First-principles data

At the PBE+D3 level, the (100) surface plane of ordered In0.2Ga0.4Al0.4Sb [Imm2] (thickness t = 6.7 Å) shows an ionization potential of 4.71 eV.
At the DFT-PBE level, the (11-20) surface plane of ordered AlAs0.75Sb0.25 [R3m] (thickness t = 10.4 Å) shows a calculated band gap of 0.58 eV.